DFT results

r2SCAN gives F6MgNaZn (space group P4_2nm) an electrons per atom (filled shells, Zn 3d) of 9.7, a band centre from the Fermi level (filled shells, Zn 3d) of -4.37 eV, an electrons per atom (filled shells, F 2p) of 5.7 and a band centre from the Fermi level (filled shells, F 2p) of -1.80 eV.
r2SCAN gives N4SiSnZn2 (space group Pmn2_1) an electrons per atom (filled shells, Si 3p) of 1.1, a band centre from the valence band top (filled shells, Si 3p) of -4.69 eV, an electrons per atom (filled shells, N 2p) of 4.6 and a band centre from the valence band top (filled shells, N 2p) of -3.26 eV.
r2SCAN+U gives Tl2Cd3PuF12 (space group R-3m) an electrons per atom (filled shells, Tl 6s) of 1.9, a band centre from the valence band top (filled shells, Tl 6s) of -2.66 eV, an electrons per atom (filled shells, Tl 6p) of 0.4, a band centre from the valence band top (filled shells, Tl 6p) of -2.41 eV, an electrons per atom (filled shells, Cd 4d) of 9.9 and a band centre from the valence band top (filled shells, Cd 4d) of -5.42 eV.
r2SCAN predicts that Co6GeSi (space group P4/mmm) has an electrons per atom (filled shells, Co 3d) of 7.9, a band centre from the Fermi level (filled shells, Co 3d) of -2.73 eV, an electrons per atom (filled shells, Ge 4s) of 1.4, a band centre from the Fermi level (filled shells, Ge 4s) of -10.32 eV, an electrons per atom (filled shells, Ge 4p) of 3.3 and a band centre from the Fermi level (filled shells, Ge 4p) of -5.00 eV.
r2SCAN predicts that Ga12La2Rh (space group P4/nbm) has an electrons per atom (filled shells, La 5d) of 2.2, a band centre from the Fermi level (filled shells, La 5d) of -2.63 eV, an electrons per atom (filled shells, La 4f) of 0.2, a band centre from the Fermi level (filled shells, La 4f) of -1.57 eV, an electrons per atom (filled shells, Rh 4d) of 8.4 and a band centre from the Fermi level (filled shells, Rh 4d) of -2.76 eV.
r2SCAN gives Ga2MgPd4Sc (space group R-3m) an electrons per atom (filled shells, Ga 4p) of 2.5 and a band centre from the Fermi level (filled shells, Ga 4p) of -3.33 eV.
r2SCAN+rVV10 predicts that Cs4I13OsPr6 (space group C2/m) has an electrons per atom (filled shells, Cs 5p) of 6.0, a band centre from the valence band top (filled shells, Cs 5p) of -10.55 eV, an electrons per atom (filled shells, Pr 5d) of 2.1, a band centre from the valence band top (filled shells, Pr 5d) of -2.82 eV, an electrons per atom (filled shells, Os 5d) of 6.8 and a band centre from the valence band top (filled shells, Os 5d) of -2.23 eV.
r2SCAN+rVV10 predicts that C16H15NO2 (space group P1) has an electrons per atom (filled shells, C 2p) of 2.8, a band centre from the valence band top (filled shells, C 2p) of -4.45 eV, an electrons per atom (filled shells, H 1s) of 0.7, a band centre from the valence band top (filled shells, H 1s) of -5.33 eV, an electrons per atom (filled shells, O 2p) of 4.6 and a band centre from the valence band top (filled shells, O 2p) of -3.32 eV.